Calculated properties

Crystal; Symmetry; Method; Result
Zr6CuGa2; No. 189; DFT-r2SCAN; "real permittivity ε′ at 633 nm -0.74; ε2 at 633 nm 23"
K2SrUSe4; No. 10; r²SCAN+rVV10 shifted to the HSE06 gap; "calculated onset energy in excess of the band gap Eg 0.49 eV; photon energy at which the direct absorption coefficient reaches 10 μm⁻¹ 3.48 eV; coefficient of direct absorption for 589 nm light 0.00 per μm; η_max of an ideal 0.5 μm thick solar cell (direct transitions only) 5.6 %"
Sr3Ni4Ir2; No. 12; DFT-r2SCAN; C46 15.2 GPa
CsCdBrCl2; No. 123; r²SCAN+rVV10; volume 30.0 Å³/atom